Ir2NiCu2Al5 [Cm] (+3% biaxial strain in the (010) plane) was studied in LDA, where its electronic DOS in a window of about ±0.2 eV centered on the Fermi energy equals 0.376 states/eV per atom.
Ba$_{4}$N$_{2}$HCl [R$\bar{3}$m, No. 166] was studied in PET-OMAD-S (machine-learned potential), where its C$_{44}$ equals 22.93 GPa, its ν$_{H}$ equals 0.253, its isotropic aggregate V$_{P}$ equals 3.477 km/s, its shear sound speed (polycrystalline) equals 2.000 km/s and its Θ$_{D}$ (elastic) equals 226.0 K.